First-principles data

Task: estimate the DFT-PBEsol result for orthorhombic LaYIr2Zn in Pmmn, no. 59 (2:2 superlattice).
Answer: atomic volume 20 A^3/atom

Task: estimate the DFT (LDA) result for ScAgCuIn in F-43m.
Answer: formation energy from the elements -0.4 eV/atom

Q: What does DFT-HSE06 give for monoclinic BiSbNb2O8 in Cm, no. 8 (1:1 superlattice)?
A: The formation energy from the elements is -2.2 eV/atom.

Task: estimate the WC result for monoclinic SrY2Se2S2 in P2, no. 3 (2:2 superlattice).
Answer: me* 0.43 m0

Q: What does DFT-r2SCAN give for Sc3C in R-3m?
A: The atomic volume is 20 A^3/atom.

Task: estimate the DFT-r2SCAN result for tetragonal PtAlIn in P4/nmm, no. 129 (1:1 superlattice).
Answer: formation energy from the elements -0.8 eV/atom

Q: What does r2SCAN+D3(BJ) give for NbMoSe4 in P3m1 (3 + 3 superlattice)?
A: The atomic volume is 21 A^3/atom.

Task: estimate the DFT-r2SCAN result for rhombohedral SrPt2Ge in R-3m, no. 166.
Answer: mass per unit volume 10.35 g/cm³, nearest-neighbor distance averaged over all atoms 2.732 angstrom, lattice parameter along the a axis 4.351 angstrom, c 16.16 angstrom and average distance from Pt to its 6 nearest neighbors 2.647 angstrom

Q: What does DFT-r2SCAN give for monoclinic Nb2NiPtGe2 in P21/c, no. 14 (2:2 superlattice)?
A: The mass per unit volume is 10.72 g/cm³, the nearest-neighbor distance averaged over all atoms is 2.472 angstrom, the lattice parameter along the a axis is 7.659 angstrom, the lattice constant b is 7.391 angstrom, the c is 6.402 angstrom and the conventional unit cell angle β is 90.12 °.

Q: What does EAM (force field) give for tetragonal FeCoNi2 in P4/mmm, no. 123?
A: The bulk modulus B is 161 GPa.

Q: What does PET-MAD-S 1.6 (machine-learned potential) give for monoclinic MgHfZr in P2/m, no. 10 (1:1 superlattice)?
A: The atomic volume is 23 A^3/atom.

Q: What does r2SCAN+rVV10 give for monoclinic TaNbSe2S2 in Cm, no. 8 (1:1 superlattice) (remark: doubtful: it includes the strain energy of another functional's geometry)?
A: The formation energy from the elements is -1.1 eV/atom.